## amorphous 1:3:6 indium-gallium-zinc oxide, In atom (neighbours O at 2.12, 2.14, 2.18 and 2.20 Å; H at 1.84 Å; nearest metal Zn at 3.24 Å; 1.84 Å from the defect) at an O vacancy holding two H (charge 0; as two H on metals; the missing O was bonded to 3 In and 1 Zn; nearest metals Zn at 2.3 Å, In at 2.3 Å, In at 2.4 Å, In at 2.5 Å and In at 3.0 Å)
r2SCAN results
remark: not checked against measurements; a learned potential made the glass; with the core hole its sign may differ
In 1s BE shift (initial state only) vs. mean In BE of the defect-free film: 0.57 eV
In 1s binding energy shift in the initial-state approximation, relative to the same atom without the defect: 0.29 eV